Simulation summary

* hexagonal CNb2Si (space group P6_3/mmc), neutral v_Si center: r²SCAN with the RPA's correction Si vacancy formation energy with RPA correction 1.85 eV
* Sc7V9O24 (space group P1): r²SCAN+U+rVV10 volumetric mass density 4.38 g/cm³, formation energy with respect to competing phases 15 meV per atom
* trigonal Cl6Mg2Sr (space group P-31m), (0001) facet: r²SCAN+rVV10 (remark: perhaps lowered by a distortion) surface energy γ 0.40 J m-2
* tetragonal AgBSe2 (space group I-42d), start: r²SCAN: G0W0 from r²SCAN smallest direct quasiparticle gap from G0W0 on top of r2SCAN 2.81 eV, energy of the minimum direct gap above Eg in r²SCAN-based G₀W₀ 0.00 eV
* orthorhombic AlMgSc3 (space group Cmcm): GGA-PBEsol rigidity modulus 42 GPa, modulus of elasticity 104 GPa
* tetragonal Hg3Mg2S5 (space group I-4m2): r²SCAN+rVV10 ΔEf -0.78 eV per atom
* monoclinic O24Ti7Zr5 (space group Pc), W_Zr center: the study of a defect in HSE06 (with r²SCAN's lattice and size correction) HSE06 donor charge transition level below the conduction band minimum 0.91 eV, HSE06 defect acceptor level above the VBM 4.11 eV, deepest defect level from the nearest band edge (HSE06) 1.32 eV
* cubic GeMn2V (space group Fm-3m), (110) facet: RPBE (remark: on (110), next to Mn and V) E_ads(dissociated NH3, adjacent fragments, RPBE) -1.01 eV